Computed values

1. Al6CuTa [P4/mmm], neutral Al monovacancy (next to 8 Al and 4 Ta), supercell of 32 atoms: DFT (PBEsol) electronic density of states near the Fermi level (within about 0.4 eV) 0.493 states/eV per atom
2. ordered pyrite NaO2 (110), film 7.7 angstroms in thickness: r2SCAN+D4 (remark: doubtful: it includes the strain energy of another functional's geometry) surface energy 0.02 J m⁻²
3. AlK2H5 [P4/mmm], neutral Cu in an interstitial position, 32-site supercell, all Δμ = 0 relative to the elemental phases: PET-OMat-S (machine-learned potential) E_form 1.68 eV
4. ordered Ga0.875Al0.125Te0.5Se0.5 [P3m1], Ge incorporated on the Ga sublattice (site 5 of 7), 1-in-21 replacement: MS1 (remark: doubtful) total spin magnetic moment of the cell 0.500 Bohr magnetons, maximum local spin moment 0.066 Bohr magnetons
5. NiCaCN (100) [P4/nmm], film 10.3 angstroms in thickness: DFT (LDA) electronic density of states near the Fermi level (within about 0.2 eV) 0.425 states/eV per atom
6. ZrScSi [P31m]: DFT (r2SCAN) a-axis length 7.358 Å, lattice parameter c 3.769 Å
7. Pd3V [Pm-3m], Bi incorporated on the vanadium sublattice, 1-in-8 replacement: PBEsol+DMFT (remark: not the ground state) largest long-lived d-shell local moment in the paramagnetic state 2.079 Bohr magnetons, maximum equal-time d-shell moment 2.617 Bohr magnetons
8. In2ZnLaMg (100) [I-4m2], film 4.5 angstroms in thickness: DFT (PBEsol) calculated bandgap 0.00 eV
9. ThK4O4 [C2/m], neutral K monovacancy (5-fold site), 27-site supercell, all Δμ = 0 relative to the elemental phases: DFT (r2SCAN) E_form 3.02 eV
10. ordered Cd0.25Hg0.75Se0.75Te0.25 [R3m], S incorporated on the Te sublattice, 1-in-4 replacement: hybrid DFT (HSE06) calculated gap between the highest occupied and lowest unoccupied levels 0.199 eV
11. AlFeSr2O6 [P4/mmm], neutral Al monovacancy, supercell of 40 atoms: hybrid DFT (HSE06) (remark: doubtful) total spin magnetic moment of the cell 9.095 Bohr magnetons
12. SbS2 [C2/m], freestanding sheet, 2-layer slab: HSE06+D3 (remark: doubtful) ionization potential 5.60 eV
13. K5H4F (100) [Immm], film 7.8 angstroms in thickness: DFT (r2SCAN) calculated bandgap 3.16 eV
14. ScZrN2 [R-3m], (11-20) surface, 11.2 Å film: hybrid DFT (HSE06) calculated bandgap 0.00 eV
15. GaPt2CaSi (100) [P4/nmm], film 6.2 angstroms in thickness: TM (remark: doubtful: it includes the strain energy of another functional's geometry) surface energy 1.30 J m⁻²
16. ZnSnSSe [R3m], freestanding sheet, 3-layer slab: rev-vdW-DF2 (remark: doubtful) electron affinity (EA) 4.19 eV